DFT results

| formula | space group | case | method | result |
|---|---|---|---|---|
| cubic Co2GaGe | Fm-3m | - | HSEsol | density of states within about 0.2 eV of the Fermi level 0.247 states/eV per atom; spin polarisation near the Fermi level 3.00 %; shear modulus (Hill average) 61.26 GPa; Young's modulus (Hill average) 164.8 GPa; elastic constant C11 278.0 GPa; elastic constant C12 127.2 GPa |
| monoclinic CuHg2GaTe4 | Cm | - | PBEsol | bulk modulus 45 GPa |
| monoclinic InAl7N5AsP2 | Pm | - | HSE06 | hole mass (harmonic mean over directions) 0.372 m_e; energy of mixing from InAl7N5P3 and InAl7N5As3 in the Pm structure -4.565 meV/atom |
| orthorhombic RuGa2 | Fddd | lattice fixed to that of RuAl2 | HSE06 | calculated smallest direct gap 1.393 eV |